DFT results

Pt3CdO6 [Cmmm] | MACE-MPA-0 (machine-learned potential) | formation energy -0.81 eV per atom
ordered Zr0.5Hf0.5O2 [P-4m2], cell parameters taken from ZrTiO4 | PBEsol0 | calculated band gap 6.63 eV